Simulation summary

Crystal  Case  Functional  Remark  Result
reactant complex of the gas-phase oxidative addition Rh(hfac)(CO) + SiH2Cl2 → RhH(SiHCl2)(hfac)(CO)  singlet; hfac: hexafluoroacetylacetonate  ωB97M-V//ωB97X-D3(BJ)  not checked against measurements  relative enthalpy at 298 K (vs. separated reactants) -104.8 kJ/mol
Si(100)-2×1 with the dangling bond of every dimer atom saturated by one H  etch step I2(g) → I (held as an anion, near the surface but with no covalent bond to it) + I (on a further Si), with the surface's Si-Si parted, and Si-H formed (the first reaction of I2 near the Si-Si back bond of (*Si)SiI3; once the site has reacted with 2 HI), 1.18 nm² cell  rev-vdW-DF2//r2SCAN+rVV10  r2SCAN+rVV10 missed its lab check on barriers; another bond may react more easily; the saddle covers only part of the step  ΔE‡ relative to the adsorbed reactants 0.95 eV; TS energy relative to isolated reactants 0.37 eV; activation energy of the reverse reaction 0.36 eV; overall activation barrier ΔE‡ (largest uphill difference between any state and a subsequent one) 0.95 eV
gas-phase ion-pair formation e⁻ + FeCp(CO) → Fe(CO)⁺ + Cp⁻ + e⁻  -  CCSD(T)//ωB97X-D3(BJ)  not checked against measurements; some of this molecule's thresholds have a large triples correction  thermochemical threshold at 0 K 9.29 eV
dried amorphous SiO2, with strained, exposed Si and 1.4 free OH per nm²  C atom (bonded to 3 H and C; one of 3 alike) of intact adsorbed (3-aminopropyl)triethoxysilane, coverage 0.69 per nm²  r2SCAN ΔSCF on r2SCAN+rVV10 geometries  not checked against measurements; one small patch, and a learned potential made the glass; the surface is metastable, as it has a lower form  core-level C 1s binding-energy shift (relative to C bonded to 3 H and C in gaseous APTES) 0.63 eV; initial-state part of the C 1s shift (relative to C bonded to 3 H and C in gaseous APTES) 1.22 eV; final-state (screening) part of the C 1s shift (relative to C bonded to 3 H and C in gaseous APTES) -0.59 eV